Relaxed structures from a DFT study of the Ta-terminated rock-salt TaN(111) / bcc W(110) junction

They can include metastable forms and reference structures, such as a clean host or a free molecule. Learned potentials proposed many of the starting structures, and made any amorphous part.

The stack (N20Ta20W30), relaxed in r2SCAN under constraints:
70
Lattice="5.4368 0 0 -2.7184 7.7673 0 0 0 34" pbc="T T F"
N 1.865 0 6.5
N 4.583 1.553 6.5
N 1.865 3.107 6.5
N -0.854 4.66 6.5
N 1.865 6.214 6.5
Ta 3.67 0 7.761
Ta 0.952 1.553 7.761
Ta 3.67 3.107 7.761
Ta 0.952 4.66 7.761
Ta -1.766 6.214 7.761
N 0.039 0 9.022
N 2.758 1.553 9.022
N 0.039 3.107 9.022
N 2.758 4.66 9.022
N 0.039 6.214 9.022
Ta 1.845 0 10.283
Ta 4.563 1.553 10.283
Ta 1.845 3.107 10.283
Ta -0.873 4.66 10.283
Ta 1.845 6.214 10.283
N 3.651 0 11.544
N 0.932 1.553 11.544
N 3.651 3.107 11.544
N 0.932 4.66 11.544
N -1.786 6.214 11.544
Ta 0.02 0 12.805
Ta 2.738 1.553 12.805
Ta 0.02 3.107 12.805
Ta 2.738 4.66 12.805
Ta 0.02 6.214 12.805
N 1.774 0.148 14.033
N 4.522 1.513 14.042
N 1.803 3.092 14.015
N -0.859 4.597 14.082
N 1.889 6.181 14.052
Ta -1.643 6.239 15.187
Ta 0.839 7.634 15.233
Ta 3.63 3.07 15.282
Ta 0.801 1.688 15.38
Ta 1.032 4.636 15.397
W 1.273 0.53 17.698
W 3.976 0.683 17.723
W -0.556 3.201 17.709
W 2.118 3.197 17.718
W 2.96 5.745 17.674
W 0.252 5.832 17.684
W 0.326 1.912 19.967
W 3.035 1.906 19.962
W -1.503 4.496 19.965
W 1.212 4.492 19.959
W -0.597 7.077 19.954
W 2.12 7.08 19.961
W 1.22 0.61 22.202
W 3.937 0.61 22.196
W -0.595 3.201 22.2
W 2.125 3.199 22.204
W 0.311 5.789 22.204
W 3.029 5.787 22.195
W 0.312 1.905 24.453
W 3.031 1.905 24.453
W -1.5 4.494 24.453
W 1.218 4.494 24.453
W -0.594 7.083 24.453
W 2.124 7.083 24.453
W 1.218 0.611 26.702
W 3.937 0.611 26.702
W -0.594 3.2 26.702
W 2.124 3.2 26.702
W 0.312 5.789 26.702
W 3.031 5.789 26.702
